DFT results

Within HSE, interstitial N in zinc-blende GaAs [F-43m, cubic] (charge 0, spin 1/2, about C2v symmetry, nucleus: As with 4 Ga at 2.43 to 2.46 Å, 3.67 Å from the atom with the most spin, mean of 4 alike) (remark: the isotropic part lacks core polarization; in a test radical the isotropic part was over 25% off the all-electron value) is found to have a smallest-magnitude principal value of the ⁷⁵As hyperfine tensor of 32.3 MHz, an intermediate-magnitude principal value of the ⁷⁵As hyperfine tensor of 33.5 MHz and a largest-magnitude principal value of the ⁷⁵As hyperfine tensor of 54.0 MHz.